| compound | symmetry | system | functional | surface energy [J/m²] |
|---|---|---|---|---|
| (100) In4GaAs5 surface | I-4 | slab thickness = 19.0 Å | DFT-PBEsol | 0.79 |